[hybrid DFT (HSE06)] A-type La2O3, Zr_La-V_O, charge 0, spin 1/2, on the O site with 4 La at a mean 2.39 Å, about Cs symmetry, nucleus: La with 6 O at 2.37 to 2.78 Å, 3.51 Å from the atom with the most spin, mean of 2 alike (remark: hardly checked against measurements for such a metal; this charge is never the stable one; the orbital term is left out, and may be large; the isotropic part lacks core polarization): smallest-magnitude principal value of the ¹³⁹La hyperfine tensor = 19.7 MHz, ¹³⁹La A-tensor principal component (intermediate in magnitude) = 33.3 MHz, largest-magnitude principal value of the HFC tensor A(¹³⁹La) = 38.0 MHz
[r²SCAN+rVV10 on r²SCAN geometries] TMS-capped α-cristobalite SiO2(101) with 2.4 nm⁻² OSi(CH3)3 and 2.4 nm⁻² OH, one impact of a neutral 25 eV Ar atom, along the surface normal, aiming point 0.1 Å from the uppermost Si atom, trajectory missing H 2.2 Å above the top by 0.87 Å and C 1.2 Å above the top by 1.28 Å, 0 K slab (remark: not checked against measurements; a longer run might end differently; one trajectory, not a mean): E_final − E_initial (relaxed slab + outgoing species at rest vs. untouched slab + free projectile) = 4.31 eV